DFT results

| compound | symmetry | case | method | remark | change in relaxed ideal work of fracture per Ge atom (energy at the new surface minus that in the bulk, negative if embrittling) [eV] | change in relaxed work of separation ΔW_sep/W_sep,0 relative to the pure crystal [%] |
|---|---|---|---|---|---|---|
| Fe | Im-3m | cleavage through a sheet of Ge on Fe sites in the (110) plane, 4.55 Ge per nm² or 1 per 4 primitive cells of the plane, neutral cell, cut between atomic planes 1.97 Å apart | r2SCAN on rescaled PBEsol geometries | the same calculation in PBEsol missed its lab check | -0.98 | -13.3 |